Task: estimate the DFT-r2SCAN result for TiRhIrGe in I-4m2.
Answer: mean Bader basin volume (Ti) 8.8 Å³, mean Bader basin volume (Rh) 15.9 Å³, mean Bader basin volume (Ir) 18.8 Å³ and mean Bader basin volume (Ge) 13.3 Å³

Task: estimate the r2SCAN shifted to the HSE06 gap result for Ba2ZnSbO6 in R-3m.
Answer: theoretical onset above band gap 0.09 eV, onset of direct absorption at 10 per μm 1.15 eV, direct absorption at 589 nm 11 per μm and efficiency of an ideal solar cell 0.5 μm thick by direct absorption 28.2 %

Task: estimate the r2SCAN+rVV10 result for CsNaAgCl3 in P21/m.
Answer: distance to the next valence band 0.04 eV

Task: estimate the DFT-r2SCAN result for ZnCu6RhSr2 in C2/m.
Answer: unscreened plasma energy of free electrons 3.37 eV, least unscreened plasma energy over polarisations 2.50 eV, lowest plasmon 9.42 eV, plasmonic quality −ε1/ε2 at 633 nm 0.31, sunlight absorbed by an opaque piece 39 % and daylight through a 10 nm film 28 %

Q: What does r2SCAN+rVV10 give for Ca2BN in C2/m?
A: The unscreened plasma energy of free electrons is 2.87 eV, the least unscreened plasma energy over polarisations is 1.95 eV, the lowest plasmon is 2.91 eV, the width of clear window above plasmon is 0.05 eV, the plasmonic quality −ε1/ε2 at 633 nm is 0.19 and the sunlight absorbed by an opaque piece is 52 %.

Task: estimate the DFT-r2SCAN result for NiLuSi3 in Cmmm.
Answer: formation energy -0.67 eV/atom

Q: What does DFT-r2SCAN give for Mo3NaRbO10 in Pnma?
A: The volume is 14.9 Å³/atom.

Q: What does DFT-r2SCAN give for AlNi9Sc2 in P4/mmm?
A: The volume is 11.9 Å³/atom.